Formula & Method & Remark & Valence offset (film less substrate) [eV] & Conduction offset (film less substrate) [eV] \\
\hline
P63mc CdS(11-20) on Pn-3m Ag2O(110) & r2SCAN+rVV10 with HSE06 band edges & - & -0.22 & 0.94 \\
Pnma GeS(001) on R-3c AlF3(01-12) & r2SCAN+rVV10 with HSE06 band edges & - & 7.61 & -1.45 \\
cuprous oxide (111)/SnF3(111) heterointerface & r2SCAN+rVV10 with HSE06 band edges & - & 2.33 & 0.31 \\
rhombohedral gallium oxide (10-11)/Na2HgO2(001) heterointerface & r2SCAN+rVV10 with HSE06 band edges & - & -2.43 & -0.59 \\
C2/c Y2SiO5(11-1) on P-421m BaTe3(101) & r2SCAN+rVV10 with HSE06 band edges & - & -2.52 & 2.66 \\
Pnma SrY2O4(001) on P42/nmc HfO2(100) & r2SCAN+rVV10 with HSE06 band edges & - & 1.18 & 0.18 \\
R-3c InF3(01-12) on P-3m1 Mg3Nb6O11(0001) & r2SCAN+rVV10 with HSE06 band edges & - & -5.95 & -0.69 \\
AlInAs2(112) [zincblende (110)]/InGaP2(112) [zincblende (110)] heterointerface, fit 2 & DFT-HSE06 & not checked against measurements & 0.29 & -0.09 \\
SrCaSi(100)/titanium dioxide (101) (I41/amd) heterointerface & r2SCAN+rVV10 with HSE06 band edges & - & 2.92 & 0.17 \\
Bi2In4S9(001)/mercuric fluoride (110) heterointerface & r2SCAN+rVV10 with HSE06 band edges & - & 2.01 & 1.83 \\
tin dioxide (110)/Ca3GeO(121) heterointerface & r2SCAN+rVV10 with HSE06 band edges & - & -3.78 & -1.54 \\
distrontium germanide (100)/ZnO2H2(101) heterointerface & r2SCAN+rVV10 with HSE06 band edges & - & 4.46 & 0.32 \\
indium phosphide (110)/cubic cadmium selenide (110) heterointerface, fit 2 & DFT-HSE06 & this method missed its lab check & 0.47 & 0.47 \\
trigonal germanium dioxide (10-10)/InGaN2(010) [wurtzite (10-10)] heterointerface & r2SCAN+rVV10 with HSE06 band edges & - & -2.39 & 1.44 \\
scandium(III) sulfide (001)/argon(110) heterointerface & r2SCAN+rVV10 with HSE06 band edges & - & 5.63 & -2.85 \\
P63/mmc WSe2(0001) on P-3m1 CaMg2Sb2(10-11) & r2SCAN+rVV10 with HSE06 band edges & - & -1.15 & -0.91 \\